First-principles data

PBEsol gives GaAl2B2P5 (space group Imm2) a hole effective mass m_h* harmonically averaged over directions of 0.282 m_e.